hydroxylated monoclinic HfO2(-111), with 2.3 terminal OH and 2.3 bridging OH per nm², surface Hf atom (bonded to 6 O, and to N of the adsorbate; 1.7 Å below the adsorbate-free surface's top heavy atom; one of 2 alike) beside the adsorbed product of the step O-Hf(NEtMe)3* → O-Hf(NEtMe)(NMeCHMe)* + HNEtMe (earlier: Hf(NEtMe)4 binds at O-H and loses NEtMe as HNEtMe), coverage 0.76 per nm² by HSE06 ΔSCF on r2SCAN+rVV10 geometries (remark: its lab check passed, but had no case like this; its calibration, in a metal, may not carry over; the product may have lower forms; less sure, as electrons probably drifted into a level that the hole pulls down; less sure for a transition metal in a compound) => binding energy Eb of the hafnium 4f7/2 level with respect to the vacuum level of the surface without adsorbates (calibrated to one measured line) 21.19 eV